Computed values

ZnSO₄ (Cmcm, #63); DFT-r2SCAN; crystallographic density Dx 4.03 g/cm3; ΔE vs. competing phases -52 meV/atom; E_coh 4.20 eV/atom; vs measured: ZnSO4 (Pnma): cohesive energy = 2389 kJ/mol (atomisation enthalpy at 298 K); ZnSO4 (orthorhombic, Pnma): density = 3.8 g/cm³ (298 K)
Ac₃SbSe₃ (Cc, #9); r2SCAN+rVV10; crystallographic density Dx 7.94 g/cm3; ΔE vs. competing phases 0 meV/atom; E_coh 5.33 eV/atom
SmPaO₄ (I4₁/amd, #141); DFT-r2SCAN; crystallographic density Dx 9.24 g/cm3
EuNiC₂ (Amm2, #38); DFT-r2SCAN; crystallographic density Dx 7.36 g/cm3; ΔE vs. competing phases -71 meV/atom; E_coh 5.79 eV/atom; electronic density of states at the Fermi level N(EF) 0.51 per eV per atom
RbLaPt4 (R-3m); DFT-r2SCAN; crystallographic density Dx 13.54 g/cm3; ΔE vs. competing phases 21 meV/atom; E_coh 5.30 eV/atom; electronic density of states at the Fermi level N(EF) 0.51 per eV per atom
LiInSiO₄ (Pnma, #62); r2SCAN+rVV10; crystallographic density Dx 4.65 g/cm3; ΔE vs. competing phases -11 meV/atom; E_coh 5.47 eV/atom
ScRuSi (P-62m); DFT-r2SCAN; crystallographic density Dx 6.28 g/cm3; ΔE vs. competing phases -90 meV/atom; E_coh 5.96 eV/atom; electronic density of states at the Fermi level N(EF) 0.21 per eV per atom
K3Cu3Se2S (Cmcm); r2SCAN+rVV10; crystallographic density Dx 4.04 g/cm3; E_coh 3.44 eV/atom
CuMg₂GaSe₄ (I4̄2m, #121); r2SCAN+rVV10; crystallographic density Dx 4.35 g/cm3; ΔE vs. competing phases 42 meV/atom; E_coh 3.68 eV/atom
La2AuSi (Amm2); DFT-r2SCAN; crystallographic density Dx 7.64 g/cm3; E_coh 4.81 eV/atom; electronic density of states at the Fermi level N(EF) 0.835 per eV per atom
Na₂O (Fm3̄m, #225); DFT-r2SCAN; crystallographic density Dx 2.48 g/cm3; ΔE vs. competing phases -383 meV/atom; E_coh 3.02 eV/atom; vs measured: density = 2.36 g/cm³, cohesive energy = 210 kcal/mol (298 K)
La₂ScAg (Fm3̄m, #225); DFT-PBE; crystallographic density Dx 6.10 g/cm3; E_coh 3.75 eV/atom; electronic density of states at the Fermi level N(EF) 1.11 per eV per atom